r2SCAN+rVV10 run on methylated amorphous SiO₂ as a model for SiOCH, with 2.8 Si–CH₃ nm⁻² and 1.4 OH nm⁻², H2 adsorbed on a full inhibitor layer of butyltrihydroxysilane (bound by Si(nBu)(OH)3 → SiC4H11O3* + H*; 2.8 per nm²), cell footprint 1.45 nm² (remark: this method missed its lab check on layers' densities and losses; one patch of a glass that a learned potential made; the slab may have a lower form) finished: adsorption energy of the intact molecule, negative when bound = -0.10 eV
transition-state theory on optB88-vdW//r2SCAN+rVV10 run on β-Si3N4(0001) with 6.0 OH and 6.0 NH per nm², carrying the product of O-H* + MoCp2H2 → O-MoH(C5H5)2* + H2, reaction MoH(C5H5)2* + H2 → MoH2(C5H5)2* + H* (with that H on an atom that held the fragment, and then MoC10H12 leaves to the gas), 1.50 nm² periodic slab, gas held at 10 Pa (remark: not checked against measurements; an upper limit; the slab has a lower form) finished: log10 of the net turnover frequency in s⁻¹ at 150 °C, neglecting competing reactions = -13.0, log10 of the net turnover frequency in s⁻¹ at 250 °C, neglecting competing reactions = -9.9, log10 of the net turnover frequency in s⁻¹ at 350 °C, neglecting competing reactions = -7.8, log10 of the net turnover frequency in s⁻¹ at 450 °C, neglecting competing reactions = -6.3
transition-state theory on rev-vdW-DF2//r2SCAN+rVV10 run on distorted cubic TaN(100), bare, reaction MoCl5 → MoCl4* + Cl* at a full inhibitor layer of pyridine (bound by pyridine → C5H4N* + ½ H2; 5.2 per nm²), less one molecule per cell,, 1.54 nm² periodic slab, gas held at 10 Pa (remark: not checked against measurements; each molecule is taken to wait as the bound ion; from a constrained structure, not a true saddle; its electronic state is in doubt; the adsorbed precursor is ionized, so this holds only at about one per cell; the ideal slab's distortion is peculiar to this cell; the product can fall back, so it assumes a further step that takes 1 s; the top may be a constrained point on the way into the layer; with estimated vibrations) finished: log10 of the net turnover frequency in s⁻¹ at 250 °C, neglecting competing reactions = 0.0, log10 of the net turnover frequency in s⁻¹ at 400 °C, neglecting competing reactions = -0.7, log10 of the net turnover frequency in s⁻¹ at 550 °C, neglecting competing reactions = -2.8
rev-vdW-DF2//r2SCAN+rVV10 run on Cu₂O(100) with 5.6 μ-OH/nm² (a copper native-oxide model) bearing the O-MoO₂Br* product of O-H* + MoO₂Br₂ → O-MoO₂Br* + HBr, reaction MoO2Br* + H2 → MoHO2* + HBr, cell footprint 1.43 nm² (remark: not checked against measurements) finished: energy barrier with respect to the adsorbed state = 1.46 eV, TS energy relative to separated reactants = 1.36 eV, energy of the adsorbed products relative to the separated reactants = 1.10 eV, reaction energy to the fully separated products, referenced to the separated reactants = 1.39 eV, desorption energy E_des of the gas-phase product = 0.29 eV
transition-state theory on r2SCAN+rVV10 run on bare Mo(110), MoCl5 adsorbed on a full inhibitor layer of butyltrihydroxysilane (bound by Si(nBu)(OH)3 → SiC4H11O3* + ½ H2; 5.2 per nm²), less one molecule per cell,, 1.54 nm² cell (remark: not checked against measurements; each molecule is taken to wait as the bound ion; the adsorbed precursor is ionized, so this holds only at about one per cell; the reference layer relaxed to a lower form; with estimated vibrations) finished: Arrhenius Ea for molecular desorption at 400 °C = 1.91 eV, log10 of the prefactor of molecular desorption in s⁻¹ at 400 °C = 16.8, log10 of the molecular desorption rate constant in s⁻¹ at 250 °C = -1.6, log10 of the molecular desorption rate constant in s⁻¹ at 400 °C = 2.6, log10 of the molecular desorption rate constant in s⁻¹ at 550 °C = 5.2
transition-state theory on optB88-vdW//r2SCAN+rVV10 run on Pt(111) (clean surface), reaction Ru(EtCp)(NC4H4) → C11H12NRu* + H* (by C-H scission; Ru(EtCp)(NC4H4) = (ethylcyclopentadienyl)(pyrrolyl)ruthenium), 1.07 nm² periodic slab, gas held at 10 Pa (remark: r2SCAN+rVV10 missed its lab check on sticking probabilities; a lower, reacted state exists; its electronic state is in doubt) finished: log10 of the rate constant from the adsorbed state in s⁻¹ at 250 °C = 10.9, log10(k_rev/s⁻¹) at 250 °C = 6.0, base-10 logarithm of the reactive sticking coefficient, 250 °C = 0.0
transition-state theory on rev-vdW-DF2//r2SCAN+rVV10 run on W(110) (clean surface), reaction [C5H4N]* + Mo(cht)(CO)3 → [C5H4N]Mo(cht)(CO)2* + CO (Mo(cht)(CO)3 = tricarbonyl(cycloheptatriene)molybdenum) at a full inhibitor layer of pyridine (bound by pyridine → C5H4N* + ½ H2; 4.7 per nm²), 1.48 nm² periodic slab, gas held at 10 Pa (remark: not checked against measurements; a higher saddle may lie on the way; a spectator ligand has slipped on or left its metal; an unconfirmed saddle; with estimated vibrations) finished: log10 of the rate constant from the adsorbed state in s⁻¹ at 250 °C = -15.9
transition-state theory on r2SCAN+rVV10 run on Si(100)-(2×1):NH₂,H (one pair per dimer, NH₂ confined to one side of the dimer row), reaction N-H* + Hf(NMe2)4 → N-Hf(NMe2)3* + HNMe2 (Hf(NMe2)4 = tetrakis(dimethylamido)hafnium) at a full inhibitor layer of butanethiol (bound by BuSH + NH2* → C4H9S* + NH3; 3.4 per nm²), less one molecule per cell,, 1.18 nm² periodic slab, gas held at 10 Pa (remark: not checked against measurements; an unconfirmed saddle; the separated products may be too high; with estimated vibrations) finished: log10 of the net turnover frequency in s⁻¹ at 150 °C, neglecting competing reactions = -6.7, log10 of the net turnover frequency in s⁻¹ at 250 °C, neglecting competing reactions = -6.7, log10 of the net turnover frequency in s⁻¹ at 350 °C, neglecting competing reactions = -6.7
r2SCAN+rVV10 run on amorphous HfO₂ with 6.7 OH/nm², trichloro(cyclopentadienyl)hafnium adsorbed on a full inhibitor layer of acetylacetone (enol) (bound by Hacac + OH* → C5H7O2* + H2O; 3.3 per nm²), less one molecule per cell,, cell footprint 1.19 nm² (remark: not checked against measurements; one patch of a glass that a learned potential made) finished: adsorption energy of the intact molecule, negative when bound = -0.50 eV
transition-state theory on rev-vdW-DF2//r2SCAN+rVV10 run on disordered RuO2 layer on Ru(0001), with 3.8 OH per nm² (a model of ruthenium's native oxide), reaction O-H* + Mo(NtBu)2(NMe2)2 → O-Mo(NtBu)(NHtBu)(NMe2)2* (Mo(NtBu)2(NMe2)2 = bis(tert-butylimido)bis(dimethylamido)molybdenum), 1.57 nm² cell, gas at 10 Pa (remark: this method missed its lab check on sticking probabilities; a structure isn't fully relaxed; includes a change of the surface's moments; its electronic state is in doubt; one patch of a glass that a learned potential made; with estimated vibrations) finished: log10 of the rate constant from the adsorbed state in s⁻¹ at 250 °C = 5.1
transition-state theory on rev-vdW-DF2//r2SCAN+rVV10 run on Ru(0001) (clean surface), reaction Rh(acac)3 → C15H20O6Rh* + H* (by C-H scission; Rh(acac)3 = tris(acetylacetonato)rhodium), 1.57 nm² periodic slab, gas held at 10 Pa (remark: this method missed its lab check on sticking probabilities; assumes that the H is carried off; crowded by its periodic images; the adsorbed molecule has a nearly broken bond; with estimated vibrations) finished: log10 of the net turnover frequency in s⁻¹ at 150 °C, neglecting competing reactions = 3.1, log10 of the net turnover frequency in s⁻¹ at 250 °C, neglecting competing reactions = 4.0, log10 of the net turnover frequency in s⁻¹ at 350 °C, neglecting competing reactions = 4.0, log10 of the net turnover frequency in s⁻¹ at 450 °C, neglecting competing reactions = 4.0
transition-state theory on optB88-vdW//r2SCAN+rVV10 run on amorphous MoO₃ with 4.1 × 10¹⁴ OH/cm² (model of Mo native oxide), tricarbonyl(trimethylenemethane)ruthenium adsorbed on a full inhibitor layer of ethanol (bound by EtOH + OH* → C2H5O* + H2O; 3.4 per nm²), less one molecule per cell,, 1.46 nm² periodic slab, gas held at 10 Pa (remark: not checked against measurements; one patch of a glass that a learned potential made; with estimated vibrations) finished: common logarithm of the fraction of sites occupied by the intact molecule at equilibrium at 250 °C, disregarding reactions = -5.7
ωB97M-V//r2SCAN+rVV10 run on amorphous WO3 with 4.1 OH per nm² (a model of tungsten's native oxide), H2 adsorbed on a full inhibitor layer of acetic acid (bound by AcOH + OH* → C2H3O2* + H2O; 3.4 per nm²), 1.46 nm² cell (remark: r2SCAN+rVV10 missed its lab check on layers' densities and losses; one patch of a glass that a learned potential made; the reference surface relaxed to a lower form) finished: adsorption energy of the intact molecule, negative when bound = -0.13 eV
optB88-vdW//r2SCAN+rVV10 run on Cu(111) (clean surface), reaction [C2H3O2]* + Hf(OiPr)4 → OiPr* + [C2H3O2]Hf(OiPr)3* (Hf(OiPr)4 = tetraisopropoxohafnium) at a full inhibitor layer of acetic acid (bound by AcOH → C2H3O2* + ½ H2; 6.7 per nm²), cell footprint 1.48 nm² (remark: not checked against measurements; a lower path may exist) finished: TS energy relative to separated reactants = 1.85 eV, energy barrier with respect to the adsorbed state = 2.93 eV
optB88-vdW//r2SCAN+rVV10 run on bare TiC(100) surface, tetrakis(dimethylamido)hafnium adsorbed, cell footprint 1.21 nm² (remark: not checked against measurements) finished: adsorption energy of the intact molecule, negative when bound = -2.54 eV
transition-state theory on rev-vdW-DF2//r2SCAN+rVV10 run on hydroxylated (0001) face of hexagonal wurtzite ZnO with OH in bridging positions at 5.6 groups per nm², reaction O-H* + MoF6 → O-MoF5* + HF (with that O pulled off the surface in the product's settled form), 1.08 nm² periodic slab, gas held at 10 Pa (remark: this method missed its lab check on sticking probabilities; the polar slab has an unscreened field; the saddle may be that of another motion) finished: log10(k_rev/s⁻¹) at 250 °C = 9.8, base-10 logarithm of the reactive sticking coefficient, 250 °C = 0.0